Computed values

| Formula | Space group | Case | Theory | Remark | Result |
|---|---|---|---|---|---|
| wurtzite Al₀.₆₇Sc₀.₃₃N(0001) capacitor with short-circuited Al(111) electrodes | - | 8 cation planes thick, ordered alloy with zigzag chains of the rarer cation, fcc Al strained to fit the film, abrupt single-domain model, polarized from bottom to top, with one N moved from the film's outermost layer into the electrode at the bottom interface, one per 55 Å², neutral cell, planes counted from the interface that the polarization points away from | r2SCAN+rVV10 | not checked against measurements; an electrode reconstructed | band shift ΔE in cation layer 1 (defective minus pristine, Fermi levels aligned) -0.34 eV; band shift ΔE in cation layer 2 (defective minus pristine, Fermi levels aligned) -0.09 eV; band shift ΔE in cation layer 3 (defective minus pristine, Fermi levels aligned) -0.06 eV; band shift ΔE in cation layer 4 (defective minus pristine, Fermi levels aligned) -0.06 eV; band shift ΔE in cation layer 5 (defective minus pristine, Fermi levels aligned) -0.04 eV; band shift ΔE in cation layer 6 (defective minus pristine, Fermi levels aligned) -0.03 eV |
| H₂* dissociation to 2 H* on CH₂CHCHCH₂/Mo(110) at a coverage of 1.8 CH₂CHCHCH₂/nm² | - | cell cross-section 1.12 nm^2 | r2SCAN+rVV10//rev-vdW-DF2 | the same calculation in rev-vdW-DF2 missed its lab check on clean surfaces' barriers; the layer has a lower arrangement that the search missed; the clean surface's value is doubtful | ΔETS relative to the clean surface (gas-phase reference for both) 0.00 eV |
| Mo(CO)₆* → Mo(CO)₅* + CO* on silicon-terminated tetragonal MoSi₂(112) with 3.6 preadsorbed N(CH₃)₂/nm² | - | cell cross-section 1.65 nm^2 | harmonic transition-state theory on r2SCAN+rVV10//rev-vdW-DF2 | the same calculation in rev-vdW-DF2 missed its lab check on clean surfaces' barriers; may be too fast, as any rise to the separated fragments isn't counted | log10 of the forward rate constant in s⁻¹ at 200 °C -4.3; log10 of the forward rate constant in s⁻¹ at 300 °C -2.0; log10 of the forward rate constant in s⁻¹ at 400 °C -0.4; common logarithm of the reaction probability per surface collision from the gas phase at 300 °C, layer blocking not included -14.8 |
| an O vacancy near the interface of HfO2/SiO2 on Si(001) (model 2) | - | 4.6 Å into the amorphous HfO2 from interface 3, the second interface of SiO2 with HfO2, at a site bonded to 3 Hf, Fermi level at the VBM of Si, against O2 molecules | HSE06 | one site in one model; not checked against measurements | formation energy for a defect charge of 0 6.76 eV |
| O adsorbed as a single atom on Ru(0001) carrying 1.9 CH3C(NCH3)2 fragments/nm² | - | 1.59 nm² cell, Me-amd: N,N'-dimethylacetamidinate | rev-vdW-DF2 | this method missed its lab check on clean surfaces | reaction energy of formation from gaseous H₂O and gaseous H₂ -0.63 eV |
| an O vacancy holding one H in amorphous In-Sn-Zn oxide (In:Sn:Zn = 4:1:1) | - | 11 sampled sites that can trap electrons, Fermi level at the conduction band minimum | r²SCAN | a learned potential made the glass; not checked against measurements | fraction of sites for which q = +1 is the stable charge state 100 % |
| PH₃ on clean α-Al₂O₃(11̄02) | - | molecular adsorption, coverage 0.82 nm⁻² | rev-vdW-DF2//r2SCAN+rVV10 | not checked against measurements | adsorption energy, defined as E(adsorbate/surface) − E(surface) − E(free adsorbate) -0.81 eV |
| clean Ge(100)-p(2×2) surface with asymmetric dimers | - | C atom (bonded to O, and to Ge of the surface) of intact adsorbed CO, θ = 0.78 nm⁻² | r2SCAN on r2SCAN+rVV10 geometries | - | net Bader charge of the carbon atom in the ground state 0.91 e |
| orthorhombic perovskite lead zirconate | Pbam | interstitial ruthenium atom (Ruᵢ) | r2SCAN with HSE06 band edges | a lower state may be missing; less sure for a partly filled d or f shell; the host's gap is unsure | (0/2-) transition level above the valence band 3.15 eV; (0/2-) transition level below the conduction band 0.71 eV |
| complex of TaH₂F₃ with SiH₃F formed when TaHF₄ and SiH₄ exchange ligands in the gas phase | - | multiplicity = 1 | ωB97X-D3(BJ) | - | molar entropy at 298 K and 1 bar referenced to the isolated reactants -126.9 J/(mol K); Hirshfeld partial charge summed over the first reactant's atoms -0.13 e |
| hydroxylated wurtzite ZnO(0001), with 5.6 bridging OH per nm² | - | reaction O-SnBr3* + H2O → O-SnBr2(OH)* + HBr (co-reactant's ligand exchange; following O-H* + SnBr4 → O-SnBr3* + HBr; the grafted Sn is bonded to one O and one OH of the surface), 1.08 nm² cell | r2SCAN+rVV10 | other bonds change too; the polar slab has an unscreened field; the reference surface relaxed to a lower form | ZPE(separated products) − ZPE(separated reactants) -0.01 eV |
| the aqueous cleavage of the Si-O bond of Si(OH)2F-OH by two HF | - | 3 further explicit waters, etchant at 1 mol/L, its parts already together, associative path | ωB97M-V/SMD//B3LYP-D4 | this method missed its lab check; the change with temperature is unreliable | Gibbs free energy of activation ΔG‡ at 80 °C for the greatest climb from the reactants or any previously reached minimum 54.8 kJ/mol; log10 of the per-bond transition state theory rate in s⁻¹ at 80 °C with 1 M preformed etchant complex 4.8 |
| reaction CH* → C* + H* on Si-terminated tetragonal WSi2(112) precovered with 4.8 Cl per nm² | - | cell cross-section 1.24 nm^2 | optB88-vdW//rev-vdW-DF2 | not checked against measurements | surface reaction energy ΔE, each adsorbate in its own cell 1.23 eV |
| N-on-O substitutional defect near the amorphous HfO₂/amorphous InGa₃Zn₂O₈ heterointerface | - | 5.5 Å into the amorphous HfO2 from interface 1, at a site bonded to 4 Hf, Fermi level at the VBM of amorphous InGa3Zn2O8, against N2 molecules and O2 molecules | HSE06 | one site in one model; not checked against measurements | formation energy for a defect charge of 0 5.21 eV; formation energy for a defect charge of -1 7.67 eV |
| zircon (ZrSiO₄) | - | cadmium incorporated on the zirconium sublattice (Cd_Zr) | r2SCAN with HSE06 band edges + a polaron self-interaction correction | a charge may not be stable; the host's gap may be too narrow; the carriers probably lie mostly on the host's atoms | (1-/2-) double acceptor level above the valence band 1.42 eV; (1-/2-) double acceptor level below the conduction band 5.03 eV |
| 4H-SiC | P63mc | As on Si's site next to interstitial H, on the hexagonal site of Si, net spin 0 μB at charge +2 and 1 μB at charge +1, in a metastable form at charge +1 | HSE06 | one charge is never the lowest (negative U); the pair isn't bound at some charges; one vibration describes it poorly; from an extrapolated curve; such values missed their lab check | SHR in charge state +1, from the geometry of charge state +2 17 |